r²SCAN run on RhSe2 [Pnma] finished: magnetic moment per atom = 0.00 μ_B/atom
r²SCAN+U run on orthorhombic Ba₇Cu₂₄SnO₃₂ [Fmm2, orthorhombic] finished: magnetic moment per atom = 0.00 μ_B/atom
r²SCAN+rVV10 run on monoclinic LaBi₃O₄Br₄ [C2/m, monoclinic] finished: magnetic moment per atom = 0.00 μ_B/atom
r²SCAN+rVV10 run on triclinic FeB₁₂S₁₁O₅₄ [P1, triclinic] (remark: the magnetic order is undecided) finished: magnetic moment per atom = 0.03 μ_B/atom
r²SCAN+rVV10 run on monoclinic Bi₂HgSe₄ [C2/m, monoclinic] finished: magnetic moment per atom = 0.00 μ_B/atom
optB86b-vdW run on trigonal PdAu₂Te₆ [P3̄1m, trigonal] finished: magnetic moment per atom = 0.00 μ_B/atom
r²SCAN run on cubic Sc₃HgO [Pm3̄m, cubic] finished: magnetic moment per atom = 0.00 μ_B/atom
r²SCAN run on Fe₂AlO₄ spinel [Fd3̄m, cubic] finished: magnetic moment per atom = 1.29 μ_B/atom
r²SCAN run on tetragonal DyPt₄As₃ [P4/mmm, tetragonal] (remark: 4f moments left out) finished: magnetic moment per atom = 0.00 μ_B/atom
r²SCAN run on rhombohedral Sc₂TiRe₃ [R3̄m, rhombohedral] finished: magnetic moment per atom = 0.00 μ_B/atom
r²SCAN run on tetragonal Pu₅Ir₃ [I4/mcm, tetragonal] finished: magnetic moment per atom = 0.00 μ_B/atom
r²SCAN run on cubic RuIr₇ [Fm3̄m, cubic] finished: magnetic moment per atom = 0.00 μ_B/atom
r²SCAN+rVV10 run on hexagonal Ni₂In₉ [P6/mmm, hexagonal] finished: magnetic moment per atom = 0.00 μ_B/atom
r²SCANh run on CoSbS [P213] finished: magnetic moment per atom = 0.00 μ_B/atom
r²SCAN run on monoclinic Hf₂Zr₂O [C2/m, monoclinic] finished: magnetic moment per atom = 0.00 μ_B/atom
HSE run on orthorhombic Cd₃BeO₄ [Pmn2₁, orthorhombic] finished: magnetic moment per atom = 0.00 μ_B/atom